PBEsol run on MgSrO₂ [P4/nmm, No. 129] (remark: doubtful: the cell is unstable against strain in DFT) finished: single-crystal elastic constant C11 = -745.8 GPa, single-crystal elastic constant C12 = 1034 GPa, single-crystal elastic constant C13 = 38.25 GPa, single-crystal elastic constant C33 = 200.1 GPa, single-crystal elastic constant C44 = 46.89 GPa
HSE06 run on PdMg₂O₄ [Cmmm, No. 65] finished: unit-cell edge length a = 5.956 angstrom, b-axis length = 8.470 angstrom, cell length c = 2.992 angstrom, density ρ = 4.819 g/cm^3, average distance from each atom to its closest neighbor = 2.024 angstrom
DD-PBE0 run on Cd₆S₅Se [R3m, No. 160] finished: calculated E_gap = 1.88 eV
PBEsol run on AgPtTi₄ [Cmmm, No. 65] finished: formation energy per atom = -0.37 eV per atom
OFR2 run on AgCu₃Cl₄ [I4̄2m, No. 121] finished: hole conductivity effective mass (directional harmonic mean) = 0.767 m0
rMS-RPBEl run on SrH₂PbO₂BrCl [Cm, No. 8] finished: hole conductivity effective mass (directional harmonic mean) = 2.071 m0
r2SCAN run on Rh₅CoMoGe [Pmmm, No. 47] finished: cell volume per atom = 13.5 A^3/atom
PET-OMAD-S (machine-learned potential) run on WGe₅C₆ [C222, No. 21], at 6 GPa finished: cell volume per atom = 11.9 A^3/atom
PBEsol run on Mg₇Se₆Te [R3m, No. 160] finished: single-crystal elastic constant C13 = 31.15 GPa, single-crystal elastic constant C33 = 74.16 GPa, single-crystal elastic constant C44 = 12.08 GPa, Poisson's ratio from the Hill-averaged bulk and shear moduli = 0.357, polycrystalline longitudinal sound velocity = 4.372 km s⁻¹, vt (polycrystal) = 2.062 km s⁻¹
MACE-MPA-0 (machine-learned potential) run on ZnSc₃N [P6₃/m, No. 176] (remark: without LO-TO splitting) finished: highest Γ-point phonon frequency = 483 1/cm
PBEsol run on V [Im-3m], +1.5% uniaxial strain along [111] (remark: doubtful: the average over energy may be far from the value at the Fermi level itself, and can even change the other way) finished: D(E) averaged from about 0.2 eV below to about 0.2 eV above EF = 1.744 states/eV per atom
PBEsol run on Ba₆SeSTe₄ [C2/m, No. 12] finished: vt (polycrystal) = 1.947 km s⁻¹, ΘD (elastic) = 190.4 K
optPBE-vdW run on CaPdAu [Imma] (remark: doubtful: it includes the strain energy of another functional's geometry) finished: formation energy per atom = -0.75 eV per atom
GAM run on Al₅In₂P₇ [R3m, No. 160] finished: formation energy per atom = 0.00 eV per atom
HSE06 run on CsO₂F₂ [C2/m, No. 12], on the lattice of RbO2F2 finished: D(E) averaged from about 0.2 eV below to about 0.2 eV above EF = 0.532 states/eV per atom
HSE06 run on Ga₂In₃P₄As [Imm2, No. 44] finished: unit-cell edge length a = 4.063 angstrom, b-axis length = 4.073 angstrom, cell length c = 29.01 angstrom, density ρ = 4.723 g/cm^3, average distance from each atom to its closest neighbor = 2.467 angstrom, smallest first-neighbour distance of indium = 2.536 angstrom